Simulation summary

When the band of the Zr-O stretch of OH bonded to Zr (mixed with the motion of the slab's own bonds; one mode per cell) at the reacting site after the step Zr-O-H* + HfCl4 → Zr-O-HfCl3* + HCl (earlier: ZrCl4 binds at O-H and loses Cl as HCl, then H2O replaces the grafted group's Cl with OH, releasing HCl (three times)) on OH-terminated α-cristobalite SiO<sub>2</sub>(101) with 4.9 single Si-OH groups per nm² (1.6 nm² supercell) is calculated with rev-vdW-DF2 (remark: not checked against measurements; the product may have lower forms; less sure, as it couples to atoms that were held), the out-of-plane IR intensity per cell is 0.0 km/mol.